{"compound": "In-Ga-O in the amorphous phase (In:Ga at. ratio 2:1)", "system": "In atom (bonded to 5 O and 1 H; to 6 O without the defect; 2.20 Å from the defect) at an O vacancy holding two H (charge 0; as two H on metals; the missing O was bonded to 2 In and 2 Ga; nearest metals Ga at 2.0 Å, Ga at 2.0 Å, In at 2.6 Å, In at 2.6 Å and Ga at 3.5 Å)", "method": "HSE06 on r2SCAN geometries", "remark": "such values missed their lab check, which had only other elements; a learned potential made the glass", "C_Q(¹¹⁵In) [MHz]": -247}
{"compound": "In-Zn-O in the amorphous phase (In:Zn at. ratio 2:1)", "system": "In atom (bonded to 6 O at 2.09 to 2.26 Å), undefected host, quenched structure no. 6", "method": "HSE06 on r2SCAN geometries", "remark": "such values missed their lab check, which had only other elements; a learned potential made the glass", "C_Q(¹¹⁵In) [MHz]": 201}